{"compound": "Cu2P", "system": "thin film exposing the (111) face, ~12 Å thick", "method": "HSE", "theoretical band gap [eV]": 0.00}
{"compound": "Al5InSe3Te3", "space_group": "Cm", "method": "PET-OMAD-S+D3(BJ) (machine-learned potential)", "incompressibility [GPa]": 28}